Computed values

## Mo2Se5Te3VW in Pm, at 4.5 GPa
rev-vdW-DF2 results
remark: doubtful: the average over energy may be far from the value at the Fermi level itself, and can even change the other way
density of states within about 0.4 eV of the Fermi level: 0.383 states/eV per atom